Simulation summary

Formula & Space group & System & expt. & Method & Remark & Result \\
\hline
CdPb$_3$Se$_4$ & No. 38 & - & - & evGW0@PBEsol & - & photon energy at which the absorption coefficient reaches 10 μm⁻¹ 1.806 eV; reflectance (589 nm) 47.13 %; refractive index at 589 nm 5.015; refractive index at 193 nm 1.033; extinction coefficient at 193 nm 1.793 \\
ordered Ga$_{0.5}$Al$_{0.5}$P$_{0.625}$As$_{0.375}$ & No. 25 & - & - & mBJ & - & photon energy at which the absorption coefficient reaches 10 μm⁻¹ 3.284 eV; reflectance (589 nm) 26.24 %; refractive index at 589 nm 3.101; extinction coefficient at 589 nm 0.001; refractive index at 193 nm 1.822; extinction coefficient at 193 nm 2.836 \\
MgZrO3 & Amm2 & - & - & PBEsol & - & photon energy at which the absorption coefficient reaches 10 μm⁻¹ 4.492 eV; reflectance (589 nm) 12.37 %; refractive index at 589 nm 2.085; extinction coefficient at 589 nm 0.000; refractive index at 193 nm 2.164; extinction coefficient at 193 nm 1.068 \\
S$_2$Sb$_2$Se & No. 71 & - & - & MVS & doubtful & photon energy at which the absorption coefficient reaches 10 μm⁻¹ 0.820 eV \\
Pb3SnSe3Te & Amm2 & -3% biaxial strain in the (001) plane & - & TASK & - & photon energy at which the absorption coefficient reaches 10 μm⁻¹ 1.694 eV; reflectance (589 nm) 46.43 %; refractive index at 589 nm 4.992; extinction coefficient at 589 nm 1.171; refractive index at 193 nm 0.731; extinction coefficient at 193 nm 1.693 \\
CdLi$_4$N$_2$ & No. 12 & (0001) plane strained biaxially by +1.2% & - & r²SCAN+D4 & - & photon energy at which the absorption coefficient reaches 10 μm⁻¹ 2.272 eV; reflectance (589 nm) 27.82 %; refractive index at 589 nm 3.216; refractive index at 193 nm 1.415; extinction coefficient at 193 nm 1.100 \\
CsSrBi & P4/nmm & - & - & mBJ & - & photon energy at which the absorption coefficient reaches 10 μm⁻¹ 2.327 eV; reflectance (589 nm) 27.89 %; refractive index at 589 nm 3.223; extinction coefficient at 589 nm 0.209; refractive index at 193 nm 0.952; extinction coefficient at 193 nm 1.047 \\
ordered In$_{0.5}$Ga$_{0.5}$BAs$_2$ & No. 8 & at a pressure of 5 GPa & - & PBEsol & - & photon energy at which the absorption coefficient reaches 10 μm⁻¹ 2.031 eV; reflectance (589 nm) 39.84 %; refractive index at 589 nm 4.358; extinction coefficient at 589 nm 0.516; refractive index at 193 nm 1.378; extinction coefficient at 193 nm 2.882 \\
Bi$_2$O$_6$Sr & No. 162 & +3% uniaxial deformation along [11-20] & - & DD-r²SCANH & - & photon energy at which the absorption coefficient reaches 10 μm⁻¹ 4.015 eV; reflectance (589 nm) 11.21 %; refractive index at 589 nm 2.007; extinction coefficient at 589 nm 0.000; refractive index at 193 nm 1.973; extinction coefficient at 193 nm 0.514 \\
zircon O$_4$ScV & - & -1.2% uniaxial deformation along [001] & - & r2SCAN & - & photon energy at which the absorption coefficient reaches 10 μm⁻¹ 3.923 eV; reflectance (589 nm) 16.82 %; refractive index at 589 nm 2.390; extinction coefficient at 589 nm 0.000; refractive index at 193 nm 2.461; extinction coefficient at 193 nm 1.389 \\
high-pressure clinoenstatite (MgO$_3$Si) & No. 15 & (100) plane strained biaxially by +2% & - & DD-RSH-CAM & doubtful & photon energy at which the absorption coefficient reaches 10 μm⁻¹ 10.14 eV \\
ordered Zr$_{0.5}$Ti$_{0.5}$PdSi & No. 160 & - & - & PBEsol & - & photon energy at which the absorption coefficient reaches 10 μm⁻¹ 1.515 eV; reflectance (589 nm) 59.40 %; refractive index at 589 nm 5.369; extinction coefficient at 589 nm 3.511; refractive index at 193 nm 1.442; extinction coefficient at 193 nm 2.726 \\
ordered Cd$_{0.8}$Zn$_{0.2}$O & No. 160 & - & - & HSE06 & doubtful: the result may have an error that comes from the set-up or the analysis & photon energy at which the absorption coefficient reaches 10 μm⁻¹ 1.502 eV \\
K2LiScBr6 & P4/mcc & - & - & r2SCAN & - & photon energy at which the absorption coefficient reaches 10 μm⁻¹ 3.264 eV; reflectance (589 nm) 10.95 %; refractive index at 589 nm 1.989; extinction coefficient at 589 nm 0.000; refractive index at 193 nm 2.183; extinction coefficient at 193 nm 0.540 \\
Cl$_3$Ge & No. 148 & at a pressure of 4 GPa & - & rev-vdW-DF2 & - & photon energy at which the absorption coefficient reaches 10 μm⁻¹ 3.375 eV; reflectance (589 nm) 13.88 %; refractive index at 589 nm 2.188; extinction coefficient at 589 nm 0.000; refractive index at 193 nm 2.403; extinction coefficient at 193 nm 0.656 \\
SnGeSe4 & C2/m & - & - & r²SCAN+rVV10 & - & photon energy at which the absorption coefficient reaches 10 μm⁻¹ 2.229 eV; reflectance (589 nm) 32.46 %; refractive index at 589 nm 3.609; extinction coefficient at 589 nm 0.364; refractive index at 193 nm 1.633; extinction coefficient at 193 nm 2.852 \\
Br$_6$CdSn & No. 148 & - & - & LAK & - & photon energy at which the absorption coefficient reaches 10 μm⁻¹ 2.486 eV; reflectance (589 nm) 17.67 %; refractive index at 589 nm 2.433; extinction coefficient at 589 nm 0.186; refractive index at 193 nm 2.188; extinction coefficient at 193 nm 0.899 \\
BeHg$_3$SeTe$_3$ & No. 38 & at a pressure of 1 GPa & - & TASK & - & photon energy at which the absorption coefficient reaches 10 μm⁻¹ 2.036 eV; reflectance (589 nm) 31.61 %; refractive index at 589 nm 3.475; extinction coefficient at 589 nm 0.548; refractive index at 193 nm 2.132; extinction coefficient at 193 nm 1.592 \\
La2ScAlO6 & R-3 & - & - & MS2 & - & photon energy at which the absorption coefficient reaches 10 μm⁻¹ 5.084 eV; reflectance (589 nm) 14.46 %; refractive index at 589 nm 2.227; extinction coefficient at 589 nm 0.000; refractive index at 193 nm 2.476; extinction coefficient at 193 nm 1.010 \\
BiISe & No. 11 & - & - & r²SCAN+D4 & - & photon energy at which the absorption coefficient reaches 10 μm⁻¹ 2.462 eV; reflectance (589 nm) 33.66 %; refractive index at 589 nm 3.760; extinction coefficient at 589 nm 0.121; refractive index at 193 nm 0.612; extinction coefficient at 193 nm 1.379 \\
FHZn & No. 31 & lattice fixed to that of MgHF & - & r2SCAN & - & photon energy at which the absorption coefficient reaches 10 μm⁻¹ 3.603 eV; reflectance (589 nm) 12.43 %; refractive index at 589 nm 2.089; extinction coefficient at 589 nm 0.000; refractive index at 193 nm 1.711; extinction coefficient at 193 nm 0.729 \\
ordered AlP$_{0.4}$As$_{0.6}$ & No. 119 & at a pressure of 4 GPa & - & PBEsol & - & photon energy at which the absorption coefficient reaches 10 μm⁻¹ 3.194 eV; reflectance (589 nm) 30.23 %; refractive index at 589 nm 3.443; extinction coefficient at 589 nm 0.002; refractive index at 193 nm 1.140; extinction coefficient at 193 nm 2.675 \\
HfO$_8$SiSn$_2$ & No. 59 & - & - & r2SCAN & - & photon energy at which the absorption coefficient reaches 10 μm⁻¹ 4.965 eV; reflectance (589 nm) 11.39 %; refractive index at 589 nm 2.019; extinction coefficient at 589 nm 0.000; refractive index at 193 nm 2.490; extinction coefficient at 193 nm 0.540 \\
ZnHgV2O7 & C2 & C2 order with 100% unlike pairs & - & PBEsol & - & photon energy at which the absorption coefficient reaches 10 μm⁻¹ 2.684 eV; reflectance (589 nm) 22.92 %; refractive index at 589 nm 2.837; extinction coefficient at 589 nm 0.012; refractive index at 193 nm 1.704; extinction coefficient at 193 nm 1.529 \\
O$_2$Se & No. 26 & (100) plane strained biaxially by -1.5% & unstrained O2Se (P42/mbc): refractive index = 1.76 (at 589 nm) & r²SCAN+D3(BJ) & - & photon energy at which the absorption coefficient reaches 10 μm⁻¹ 4.445 eV; reflectance (589 nm) 14.01 %; refractive index at 589 nm 2.197; extinction coefficient at 589 nm 0.000; refractive index at 193 nm 2.301; extinction coefficient at 193 nm 1.390 \\
Bi$_2$ClLaO$_4$ & No. 123 & +1% biaxial strain in (001), no Poisson relaxation & - & HISS & - & photon energy at which the absorption coefficient reaches 10 μm⁻¹ 4.320 eV; reflectance (589 nm) 14.36 %; refractive index at 589 nm 2.220; extinction coefficient at 589 nm 0.000; refractive index at 193 nm 2.807; extinction coefficient at 193 nm 1.036 \\
NaP3 & C2/m & - & - & r²SCANh & - & photon energy at which the absorption coefficient reaches 10 μm⁻¹ 1.062 eV; reflectance (589 nm) 53.12 %; refractive index at 589 nm 3.954; extinction coefficient at 589 nm 3.032; refractive index at 193 nm 1.395; extinction coefficient at 193 nm 1.156 \\
HgS$_5$SeZn$_5$ & No. 156 & -1.6% uniaxial deformation along [0001] & - & r2SCAN & - & photon energy at which the absorption coefficient reaches 10 μm⁻¹ 3.443 eV; reflectance (589 nm) 20.14 %; refractive index at 589 nm 2.623; extinction coefficient at 589 nm 0.116; refractive index at 193 nm 2.429; extinction coefficient at 193 nm 1.848 \\
BrHgI & No. 36 & at a pressure of 2 GPa & - & r²SCAN+D3(BJ) & - & photon energy at which the absorption coefficient reaches 10 μm⁻¹ 2.769 eV; reflectance (589 nm) 21.32 %; refractive index at 589 nm 2.715; extinction coefficient at 589 nm 0.010; refractive index at 193 nm 1.719; extinction coefficient at 193 nm 1.333 \\
Ag4C4N4Te3S & Pm & +4.5% biaxial strain in the (001) plane, other dimensions held & - & GW (G0W0@HSE06) & - & photon energy at which the absorption coefficient reaches 10 μm⁻¹ 3.952 eV; reflectance (589 nm) 11.68 %; refractive index at 589 nm 2.038; refractive index at 193 nm 2.269; extinction coefficient at 193 nm 1.486 \\
AsMgP & No. 21 & - & - & HSE06 & - & photon energy at which the absorption coefficient reaches 10 μm⁻¹ 2.812 eV; reflectance (589 nm) 28.33 %; refractive index at 589 nm 3.273; extinction coefficient at 589 nm 0.088; refractive index at 193 nm 1.948; extinction coefficient at 193 nm 2.338 \\
BaBi$_2$HfO$_6$ & No. 146 & - & - & PBEsol & - & photon energy at which the absorption coefficient reaches 10 μm⁻¹ 3.078 eV; reflectance (589 nm) 21.14 %; refractive index at 589 nm 2.702; extinction coefficient at 589 nm 0.000; refractive index at 193 nm 1.861; extinction coefficient at 193 nm 1.637 \\